Calculated properties

Q: What does PBEsol give for a neutral scandium vacancy (V_Sc) (site 1 of 3) in monoclinic Sc₅Te₈ in C2/m (scandium-rich, 26 atoms/cell)?
A: The formation energy is 4.45 eV.

Task: estimate the PET-OMat-S (machine-learned potential) result for neutral interstitial hydrogen (Hᵢ) in tetragonal Ni₂RuW in P4/mmm (pure-element reservoirs, 32-atom supercell).
Answer: formation energy 0.15 eV

Task: estimate the r²SCAN+rVV10 result for a neutral germanium vacancy (V_Ge) in hexagonal Co₃Y₂Ge in P6₃/mmc (pure-element reservoirs, 36-atom supercell) (remark: doubtful: the cells may be in different spin or electronic states, so their differences needn't come from the stated change).
Answer: formation energy 1.31 eV

Q: What does OFR2 give for a neutral magnesium vacancy (V_Mg) (site 3 of 3) in hexagonal Mg₇Sb in P6̄m2 (magnesium-rich, 48 atoms/cell) (remark: doubtful: it includes the strain energy of another functional's geometry)?
A: The formation energy is 0.61 eV.

Q: What does PBEsol give for a neutral platinum vacancy (V_Pt) in tetragonal Cu₆PdPt in P4/mmm (pure-element reservoirs, 32-atom supercell)?
A: The formation energy is 1.99 eV.

Task: estimate the MACE-MPA-0 (machine-learned potential) result for neutral antisite chromium on the zirconium sublattice (Cr_Zr) (site 3 of 3) in rhombohedral CrZr₆N₇ in R3̄m (pure-element reservoirs, 42-atom supercell).
Answer: formation energy 3.10 eV

Q: What does r²SCAN+D4 give for neutral interstitial argon (Arᵢ) in cubic Zn₂Hg₂OF₆ in Fd3̄m (pure-element reservoirs, 44-atom supercell)?
A: The formation energy is 3.60 eV.

Task: estimate the PBEsol result for a neutral mercury vacancy (V_Hg) (site 3 of 3) in orthorhombic Hg₂CdTe₃ in Pmm2 (pure-element reservoirs, 24-atom supercell) (remark: doubtful).
Answer: formation energy 1.70 eV

Q: What does TM give for neutral antisite palladium on the thallium sublattice (Pd_Tl) in trigonal TlPdY in P31m (pure-element reservoirs, 27-atom supercell) (remark: doubtful: it includes the strain energy of another functional's geometry)?
A: The formation energy is 0.13 eV.

Q: What does PBEsol give for a neutral yttrium vacancy (V_Y) (site 2 of 2) in monoclinic Y₆As₅S in C2/m (pure-element reservoirs, 36-atom supercell)?
A: The formation energy is 5.07 eV.

Q: What does HSE06+D3(BJ) give for a neutral hydrogen vacancy (V_H) in rhombohedral TaSe₂H in R3m (pure-element reservoirs, 28-atom supercell) (remark: doubtful: it includes the strain energy of another functional's geometry)?
A: The formation energy is 0.60 eV.

Q: What does SCAN+rVV10 give for a neutral nitrogen vacancy (V_N) in trigonal Bi₃Ca₉N₂ in P3̄m1 (pure-element reservoirs, 28-atom supercell) (remark: doubtful: it includes the strain energy of another functional's geometry)?
A: The formation energy is 4.26 eV.

Task: estimate the PBEsol result for a neutral tungsten vacancy (V_W) in tetragonal Mo₃W₂Ta in P4/mmm (pure-element reservoirs, 24-atom supercell) (remark: doubtful).
Answer: formation energy 4.06 eV

Q: What does PET-OMat-S (machine-learned potential) give for neutral interstitial cadmium (Cdᵢ) in triclinic CdPb₄STe₄ in P1̄ (pure-element reservoirs, 30-atom supercell)?
A: The formation energy is 0.96 eV.

Q: What does rVV10 give for neutral antisite sulfur on the molybdenum sublattice (S_Mo) in hexagonal TaMo₂TiS₈ in P6̄m2 (pure-element reservoirs, 36-atom supercell)?
A: The formation energy is 5.13 eV.

Q: What does SOGGA give for a neutral platinum vacancy (V_Pt) (site 2 of 4) in triclinic ZnPt₄SrSb in P1̄ (pure-element reservoirs, 42-atom supercell) (remark: doubtful: it includes the strain energy of another functional's geometry)?
A: The formation energy is 2.36 eV.

Task: estimate the LDA result for a neutral gallium vacancy (V_Ga) (site 5 of 5) in orthorhombic ordered GaP₀.₁₂₅As₀.₈₇₅ in Pmm2 (pure-element reservoirs, 32-atom supercell) (remark: doubtful: it includes the strain energy of another functional's geometry).
Answer: formation energy 3.71 eV

Task: estimate the r²SCAN result for a neutral tin vacancy (V_Sn) (site 2 of 6) in monoclinic ordered Cd₀.₅Zn₀.₅Sn₃O₄ in Pm (pure-element reservoirs, 32-atom supercell) (remark: doubtful: it includes the strain energy of another functional's geometry).
Answer: formation energy 1.40 eV

Q: What does HSE06 give for a neutral silicon vacancy (V_Si) (site 2 of 3) in tetragonal PdPt₃Zr₂Si₄ in P4̄m2 (pure-element reservoirs, 40-atom supercell) (remark: doubtful: it includes the strain energy of another functional's geometry)?
A: The formation energy is 1.94 eV.

Q: What does MS-PBEl give for a neutral calcium vacancy (V_Ca) in monoclinic Pt₃CaP in C2/m (pure-element reservoirs, 30-atom supercell) (remark: doubtful: it includes the strain energy of another functional's geometry)?
A: The formation energy is 3.87 eV.

Task: estimate the SevenNet-l3i5 (machine-learned potential) result for neutral interstitial fluorine (Fᵢ) in rhombohedral B₂PSb in R3m (pure-element reservoirs, 32-atom supercell).
Answer: formation energy -0.81 eV

Q: What does r²SCAN give for a neutral Sn interstitial in Sn2Ge4SeTe5 in Pm (48-atom cell, from the pure elements) (remark: doubtful)?
A: The formation energy is 0.88 eV.

Q: What does PET-OMat-S (machine-learned potential) give for neutral antisite germanium on the tin sublattice (Ge_Sn) in orthorhombic SnGe₅ in Pmm2 (tin-rich, 24 atoms/cell)?
A: The formation energy is -0.15 eV.

Task: estimate the PBEsol result for neutral interstitial gallium (Gaᵢ) in monoclinic GaMg₂Ba₂ in C2/c (pure-element reservoirs, 40-atom supercell) (remark: doubtful: it relaxed to a cell whose proportions differ from the given one's by over 8%).
Answer: formation energy 0.12 eV